At the DFT-HSE06 level, a Ga-site vacancy with H added, near the interface of Al2O3 on In0.5Ga0.5As(001) terminated by As (5.4 Å deep in In0.5Ga0.5As, interface 1, top As-terminated In0.5Ga0.5As(001)/Al2O3 interface) (remark: one site in one model; the defect moves or rebonds away from this site; includes a wider rearrangement of the stack; not checked against measurements) shows an E_bind(H) referenced to H interstitial 9.1 Å deep in In0.5Ga0.5As, E_F at valence-band maximum of In0.5Ga0.5As, positive for binding of 0.45 eV and an energy to release H into an interstitial site 9.1 Å into In0.5Ga0.5As, Fermi level mid-gap in In0.5Ga0.5As of 0.65 eV.